| compound | case | theory | remark | height of the departing fragment above its starting position at 242.04 fs [Å] | height of the departing fragment above its starting position at 308.03 fs [Å] |
|---|---|---|---|---|---|
| fluorinated m-HfO₂(001) (7.6 bridging F nm⁻²), further modified with 5.7 nm⁻² of O each replaced by 2 F | recoil ejection of HfF from the surface, HfF launched outward along the surface normal with 7.658 eV, all its atoms at one velocity, 2 Hf-O and 5 Hf-F surface bonds, Hf 1.61 Å below the highest atom, 1.06 nm² cell at 0 K, single run, the outgoing fragment being the kicked atoms with any ligands still hanging on, minus any that broke away | r²SCAN molecular dynamics | may be off, as the trajectory didn't conserve energy well | 3.52 | 4.01 |